tetragonal B2 Cd1 K1 Pt4 (I-42m)
functional: DFT (PBEsol)
calculated density: 10.07 g/cm³
energy relative to the most stable decomposition products: 101 meV atom⁻¹
N(E_F): 0.44 per eV per atom

orthorhombic Ge3 K1 Pd5 (Cmcm)
functional: r2SCAN meta-GGA
calculated density: 7.83 g/cm³
energy relative to the most stable decomposition products: 47 meV atom⁻¹
cohesive energy: 4.12 eV atom⁻¹
N(E_F): 0.38 per eV per atom

hexagonal Ir2 Sb1 Sn1 (P-6m2)
functional: r2SCAN meta-GGA
calculated density: 13.34 g/cm³
energy relative to the most stable decomposition products: 27 meV atom⁻¹
cohesive energy: 5.28 eV atom⁻¹
N(E_F): 0.41 per eV per atom

monoclinic Cu1 Mo4 Na7 O16 (P2/m)
functional: r2SCAN meta-GGA
calculated density: 3.95 g/cm³
energy relative to the most stable decomposition products: 23 meV atom⁻¹
cohesive energy: 4.95 eV atom⁻¹